Crystal & Space group & Method & Magnetic moment per atom [Bohr magnetons per atom] \\
\hline
trigonal Re2S7SeTa2 & P3m1, trigonal & DFT (PBE) & 0.00 \\